Computed values

## Si/Cu(111) (single adatom)
transition-state theory on r²SCAN+rVV10 results
remark: this method missed its lab check on barriers; only a scale, as the barrier is under 3 kT
k$_{hop}$ per path along the easiest direction (T = 25 °C): 3.4e+11 s⁻¹
k$_{hop}$ per path along the easiest direction (T = 100 °C): 5.5e+11 s⁻¹
k$_{hop}$ per path along the easiest direction (T = 250 °C): 9.5e+11 s⁻¹
k$_{hop}$ per path along the easiest direction (T = 400 °C): 1.3e+12 s⁻¹